Simulation summary

α-cristobalite SiO₂(101) at a single-silanol coverage of 4.9 groups/nm², etch step (*O)2SiF2 + COF2(g) → (*O)SiF3 + *OCOF (COF2 breaking the Si-O back bond; once the site has reacted with 1 HF), lateral cell size: 1.63 nm² / r2SCAN+rVV10 / zero-point correction to the activation barrier (from the adsorbed state) -0.03 eV / zero-point correction to the transition-state energy (relative to the separated reactants) 0.01 eV / zero-point correction to the adsorption energy before reaction 0.03 eV / zero-point correction to the reaction energy (from the separated reactants to the product) 0.05 eV
Si(111) with a single hydrogen atom chemisorbed on each first-layer silicon atom, etch step (*Si)GeBr3 + HF(g) + H2O(g) → *SiH + GeBr3F(g) + H2O(g) (HF breaking the last Ge-Si back bond, with H2O as the proton's relay), lateral cell size: 1.15 nm² / r2SCAN+rVV10 / zero-point correction to the activation barrier (from the adsorbed state) -0.12 eV / zero-point correction to the transition-state energy (relative to the separated reactants) 0.03 eV / zero-point correction to the co-adsorption energy of both molecules before reaction 0.15 eV / zero-point correction to the reaction energy (from the separated reactants to the separated products) 0.01 eV
β-Si₃N₄(0001) slab capped with 6.0 OH/nm² and 6.0 NH/nm², etch step (*N)2(*NH)SiF + HCl(g) → (*N)2SiClF···*NH2 (HCl adding across the Si-N back bond (to *NH)), lateral cell size: 1.50 nm² / r2SCAN+rVV10 (remark: the surface is metastable, as it has a lower form) / zero-point correction to the activation barrier (from the adsorbed state) 0.12 eV / zero-point correction to the transition-state energy (relative to the separated reactants) 0.16 eV / zero-point correction to the adsorption energy before reaction 0.04 eV / zero-point correction to the reaction energy (from the separated reactants to the product) 0.17 eV
otherwise H-covered Si(110), reaction F* + H* → HF(g) (recombinative desorption) at two bonded surface atoms (Ge-F and Ge-H), 1.25 nm² cell / r2SCAN+rVV10 / zero-point correction to the activation barrier -0.08 eV / zero-point correction to the reaction energy (to the separated products) -0.02 eV